Task: estimate the r2SCAN meta-GGA result for hexagonal Be$_2$Ru(10$\bar{1}$0) surface (space group P6$_3$/mmc, no. 194) (11.2 Å film).
Answer: electronic density of states near the Fermi level (within about 0.2 eV) 0.658 states/eV per atom

Q: What does HSE06+D3(BJ) give for GaSI (space group Pmn21)?
A: The bulk elastic modulus is 22 GPa.

Q: What does r2SCAN+SOC give for a neutral Sn-on-Te antisite (next to 6 Sn) in monoclinic Sn$_4$Ge$_2$S$_3$Te$_3$ (space group Pm, no. 6) (24-atom cell, from the pure elements) (remark: doubtful: it includes the strain energy of another functional's geometry)?
A: The formation enthalpy is 1.35 eV.

Q: What does r2SCAN+rVV10 give for cubic RuRhZnSn (space group F$\bar{4}$3m, no. 216)?
A: The electronic density of states near the Fermi level (within about 0.2 eV) is 0.280 states/eV per atom and the average band velocity magnitude at E$_F$ is 8.033 10⁵ m/s.

Q: What does r2SCAN meta-GGA give for substitutional N on the S site (next to 2 S) in monoclinic KTlS$_3$ (space group Cc, no. 9) (1 in 18)?
A: The ΔE$_{sub}$ is 2.10 eV.

Q: What does DFT (PBEsol) give for tetragonal Mg$_3$Sc$_4$Rh (space group P4/mmm, no. 123)?
A: The bulk elastic modulus is 57 GPa.

Q: What does PBEsol+DMFT give for tetragonal CaNiPN(100) surface (space group P4/nmm, no. 129) (5.4 Å film)?
A: The theoretical VBM–CBM gap is 0.00 eV.

Q: What does r2SCAN+D4 give for monoclinic La$_2$Si$_2$O$_7$(110) surface (space group C2/m, no. 12) (11.4 Å film)?
A: The theoretical VBM–CBM gap is 4.62 eV.